crystal & symmetry & case & functional & remark & result \\
\hline
WCr4 & I4/m & neutral H interstitial, 25-atom cell, W-rich & SCAN & doubtful: it includes the strain energy of another functional's geometry & formation enthalpy 0.34 eV \\
RaAs2O6 & P-31m & (11-20) surface, 9.9 Å film & r²SCAN & - & theoretical min. direct gap 3.566 eV \\
potassium lanthanum oxide KLaO$_2$ & P6$_3$/mmc, no. 194 & neutral vacant oxygen site (Va$_{O}$), simulation box of 32 atoms & SCAN+rVV10 & - & theoretical widest band gap in the vicinity of the Fermi level 3.033 eV; theoretical energy gap between occupied and unoccupied states 0.538 eV \\
lithium uranium nitride Li$_2$UN$_2$ & P$\bar{3}$m1, no. 164 & (11$\bar{2}$0) slab, t$_{film}$ = 6.9 Å & LDA & - & work function φ 2.80 eV \\
zinc vanadium oxide Zn$_2$V$_3$O$_8$ & C2/m, no. 12 & neutral antisite vanadium on the zinc sublattice, simulation box of 26 atoms & r²SCAN & - & M$_{tot}$ per cell 9 μ_B; maximum spin magnetic moment on a single atom 1.173 μ_B \\
ZrS$_2$Br$_2$ & P$\bar{1}$, no. 2 & - & rVV10 & - & average volume per atom 26.6 Å3/atom \\
Hf2Zr2C3O & R-3m & S substituting for O, 1 in 4 & r²SCAN & - & lattice parameter a 3.319 Å; lattice parameter c 32.65 Å; average of the 6 shortest interatomic distances from the doping site 2.522 Å; per-atom volume change ΔV/V$_0$ 3.055 % \\
Co-Ni compound Co$_3$Ni & R$\bar{3}$m, no. 166 & (11$\bar{2}$0) slab, t$_{film}$ = 6.1 Å & r²SCAN & - & N(E) within ~0.2 eV of E$_F$ 0.819 states/eV per atom; spin polarisation in the vicinity of the Fermi level -71.07 %; maximum spin magnetic moment on a single atom 2.094 μ_B \\